First-principles data

PBEsol gives neutral H at an interstitial site in zinc-blende AlN (32-site supercell) (remark: doubtful) a net spin moment of the cell of 0.216 μB and a largest spin moment on one atom of 0.002 μB.
LDA gives a neutral Mo-site vacancy in ordered W₀.₅Mo₀.₅S₂ [P6̄m2, no. 187] ((0001)-oriented, in-plane biaxial strain of +2%, supercell size 24 atoms) (remark: doubtful: the moment doesn't fit the electron count, so bands are partly filled on this k-mesh) a net spin moment of the cell of 1.377 μB and a largest spin moment on one atom of 0.206 μB.
HSE06 predicts that a neutral As-site vacancy (site 1 of 3) in Al₄As₃Bi [P3m1, no. 156] (32-site supercell) (remark: doubtful) has a net spin moment of the cell of 0.498 μB and a largest spin moment on one atom of 0.089 μB.
SCAN gives a neutral N-site vacancy (next to 3 Ge) in ordered Ge₁.₅Si₁.₅N₄ [R3, no. 146] (28-site supercell) a net spin moment of the cell of 1 μB and a largest spin moment on one atom of 0.131 μB.
PBE gives a neutral N-site vacancy in sinoite (Si₂N₂O) (30-site supercell) a net spin moment of the cell of 1 μB and a largest spin moment on one atom of 0.339 μB.
PBE gives a neutral O-site vacancy in NiCdO₂ [R3̄m, no. 166] (32-site supercell) (remark: doubtful) a net spin moment of the cell of 0.412 μB and a largest spin moment on one atom of 1.506 μB.
vdW-DF2 gives a Cl atom occupying an O lattice site (site 1 of 5) in Y₂GeSiO₇ [Cm, no. 8] (1/21 substitution) a net spin moment of the cell of 1 μB and a largest spin moment on one atom of 0.385 μB.
PBEsol predicts that neutral antisite Cr on the Cu sublattice in CrCuO₂ [C2/m, no. 12] (32-site supercell) has a net spin moment of the cell of 5 μB.
PBEsol gives a Pb atom occupying an Al lattice site (site 3 of 3) in ordered Ga₀.₅Al₁.₅BN₃ [Cm, no. 8] (1/9 substitution) a net spin moment of the cell of 0.999 μB and a largest spin moment on one atom of 0.195 μB.
PBE0 predicts that an As atom occupying a S lattice site (next to 3 Pt) in PtSnS₄ [P3̄m1, no. 164] (1/16 substitution) has a net spin moment of the cell of 1 μB and a largest spin moment on one atom of 0.195 μB.
LDA gives Cd substituting for Al (site 1 of 2) in InGaAl2P4 [R3m] (1 in 8) (remark: doubtful) a net spin moment of the cell of 0.019 μB and a largest spin moment on one atom of 0.002 μB.
PBE gives a Sb substitutional in S [P3₂21, no. 154] (1/27 substitution) a net spin moment of the cell of 1 μB and a largest spin moment on one atom of 0.288 μB.
TPSS gives a Pb atom occupying an In lattice site in ordered In₀.₅Ga₀.₅AlO₃ [R3, no. 146] (1/4 substitution) a net spin moment of the cell of 0.926 μB and a largest spin moment on one atom of 0.231 μB.
rev-vdW-DF2 gives a neutral H-site vacancy in Mg₂H₂O₃ [P3̄m1, no. 164] (28-site supercell) a net spin moment of the cell of 1 μB and a largest spin moment on one atom of 0.500 μB.
r²SCAN+rVV10 predicts that a neutral Se-site vacancy (site 1 of 3) in ordered HfSe₁.₅Te₀.₅ [P2₁/m, no. 11] (24-site supercell) (remark: doubtful: the moment doesn't fit the electron count, so bands are partly filled on this k-mesh) has a net spin moment of the cell of 1.695 μB and a largest spin moment on one atom of 0.258 μB.
PBE0 predicts that Sn substituting for In (site 1 of 3) in In3AlS6 [R3] (1 in 9) (remark: doubtful) has a net spin moment of the cell of 0.500 μB and a largest spin moment on one atom of 0.131 μB.